DFT results

[r²SCAN] Ca₂MgIr₃Si₄ (space group P4̄m2, #115): size of the Mg NMR quadrupolar coupling C_Q = 5.34 MHz, highest NQR transition frequency for Mg = 1.60 MHz